{"compound": "amorphous HfO2 with 6.7 OH per nm²", "system": "(cyclopentadienyl)trimethoxohafnium adsorbed on a full inhibitor layer of aniline (bound by aniline + OH* → C6H6N* + H2O; 4.2 per nm²), 1.19 nm² cell", "method": "r2SCAN+rVV10", "remark": "one patch of a glass that a learned potential made", "shortest distance from the molecule's Hf to an inhibitor's H [Å]": 3.27, "height of the precursor's Hf above the undisturbed layer's top heavy atom [Å]": 1.4, "net Bader charge of the adsorbed molecule [e]": -0.02}
{"compound": "amorphous SiO2 film surface with an areal OH density of 4.1/nm²", "system": "reaction O-[C10H23Si]* + Hf(NMe2)4 → O-Hf(NMe2)3* + [C10H23Si]NMe2 (Hf(NMe2)4 = tetrakis(dimethylamido)hafnium) at a full inhibitor layer of (dimethylamino)dimethyl(octyl)silane (bound by SiMe2(nOct)(NMe2) + H* → SiC10H23* + C2H7N; 2.8 per nm²), slab cell with a surface area of 1.45 nm²", "method": "ωB97M-V//r2SCAN+rVV10", "remark": "not checked against measurements; one patch of a glass that a learned potential made; the slab has a lower form", "transition-state energy (relative to the separated reactants) [eV]": 1.39, "activation barrier (from the adsorbed state) [eV]": 2.56, "reaction energy (from the separated reactants to the adsorbed products) [eV]": 0.51, "reaction energy (from the separated reactants to the separated products) [eV]": 0.57}
{"compound": "bare W(110) surface", "system": "tris(cyclopentadienyl)lanthanum adsorbed on a full inhibitor layer of (dimethylamino)trimethylsilane (bound by SiMe3(NMe2) → SiC5H14N* + ½ H2; 2.0 per nm²), less one molecule per cell,, surface cell area 1.48 nm², p = 10 Pa", "method": "transition-state theory on optB88-vdW//r2SCAN+rVV10", "remark": "not checked against measurements; with estimated vibrations", "log10 of the equilibrium fractional coverage by the intact molecule, ignoring reactions (250 °C)": 0.0}
{"compound": "β-Mo2N-type W2N(001), tetragonal, bare", "system": "reaction Ru(EtCp)2 → C14H17Ru* + H* (by C-H scission, with the H going to the surface's N; Ru(EtCp)2 = bis(ethylcyclopentadienyl)ruthenium), slab cell with a surface area of 1.46 nm²", "method": "RPBE//r2SCAN+rVV10", "remark": "r2SCAN+rVV10 missed its lab check on barriers; crowded by its periodic images; its electronic state is in doubt; the adsorbed molecule has a nearly broken bond; the slab has a lower form", "activation barrier (from the adsorbed state) [eV]": 2.02}
{"compound": "clean (100)-oriented TiN surface", "system": "MoCl5 adsorbed on a full inhibitor layer of ethanethiol (bound by EtSH → C2H5S* + ½ H2; 5.0 per nm²), slab cell with a surface area of 1.78 nm²", "method": "transition-state theory on r2SCAN+rVV10", "remark": "not checked against measurements; its electronic state is in doubt; the adsorbed precursor is ionized, so this holds only at about one per cell; with estimated vibrations", "Arrhenius activation energy of molecular desorption (400 °C) [eV]": 0.87, "log10 of the prefactor of molecular desorption in s⁻¹ (400 °C)": 16.8, "log10 of the rate constant of molecular desorption in s⁻¹ (250 °C)": 8.4, "log10 of the rate constant of molecular desorption in s⁻¹ (400 °C)": 10.3, "log10 of the rate constant of molecular desorption in s⁻¹ (550 °C)": 11.5}
{"compound": "bare Ru(0001) surface", "system": "H2O adsorbed on a full inhibitor layer of chlorotrimethylsilane (bound by SiMe3Cl → SiC3H8Cl* + ½ H2; 2.5 per nm²), surface cell area 1.57 nm², p = 10 Pa", "method": "transition-state theory on rev-vdW-DF2//r2SCAN+rVV10", "remark": "r2SCAN+rVV10 missed its lab check on layers' densities and losses; includes a rearrangement of the surface; some of the layer's molecules broke further as it was packed", "log10 of the equilibrium fractional coverage by the intact molecule, ignoring reactions (250 °C)": -8.2}
{"compound": "bare Cu(111)", "system": "reaction SiH2(NEt2)2 → C8H21N2Si* + H* (by C-H scission; SiH2(NEt2)2 = bis(diethylamino)silane) at a full inhibitor layer of butanethiol (bound by BuSH → C4H9S* + ½ H2; 6.1 per nm²), 1.48 nm² cell, gas at 10 Pa", "method": "transition-state theory on rev-vdW-DF2//r2SCAN+rVV10", "remark": "not checked against measurements; a surface atom is drawn up, over an unknown barrier; from a constrained structure, not a true saddle; with estimated vibrations", "Arrhenius activation energy of the reaction from the adsorbed state (250 °C) [eV]": 3.26, "log10 of the rate constant of the reaction from the adsorbed state in s⁻¹ (250 °C)": -19.2, "log10 of the reaction probability per collision (250 °C)": -35.0}